Simulation summary

formula & space group & theory & remark & residual resistivity per at.% of excess Ta (dilute limit, with Ta on Si's site as the compensating defect) [μΩ cm] \\
\hline
tantalum disilicide (TaSi2) & P6222, hexagonal & r2SCAN + defect scattering theory & not checked against measurements; this defect holds the excess only above a site fraction of about 4e-10 at 400 °C & 53.3 \\